formula; case; functional; remark; log10(kd/s⁻¹) for desorption at 200 °C; log10(kd/s⁻¹) for desorption at 300 °C; log10(kd/s⁻¹) for desorption at 400 °C
Al(N(CH3)2)2(acac) adsorbed on Al/Cu-terminated η2-CuAl(001) (axes b < c < a); acac: acetylacetonate; detailed balance with unit sticking on optB88-vdW//rev-vdW-DF2; the same calculation in rev-vdW-DF2 missed its lab check on binding energies; -14.3; -8.0; -3.6